Computed values

## stibnite (Sb2S3)
rev-vdW-DF2 results
formation energy: -0.39 eV/atom
experimental value: formation enthalpy -36 kcal/mol (298 K)

## VOBr3 (#39)
rev-vdW-DF2 results
formation energy: -1.39 eV/atom